{"formula": "SrZn", "sg": "P6₃/mmc, No. 194", "xc": "r²SCAN+rVV10", "resistivity times mean free path along worst axis [×10⁻¹⁶ Ω m²]": 27.2, "spin polarisation of current [%]": 17}